1. trigonal Al3Pt2 (space group P-3m1, No. 164), In(Pt), 3.57% In substitution: optB88-vdW DOS near E_F (about ±0.4 eV) 0.170 states/eV per atom
2. monoclinic Ru5MoW2Ta2 (space group P2/m, No. 10), Co(Ru) (next to 2 Mo, 5 Ru, 2 Ta and 4 W), site fraction 1/15: r2SCAN meta-GGA DOS near E_F (about ±0.4 eV) 0.581 states/eV per atom
3. rhombohedral Mo7Ti (space group R-3m, No. 166): WC DOS near E_F (about ±0.4 eV) 0.552 states/eV per atom
4. Ni8In2Bi (space group P4/mmm), Au substituting for Ni (site 2 of 3), 1 in 32: HSEsol DOS near E_F (about ±0.4 eV) 0.515 states/eV per atom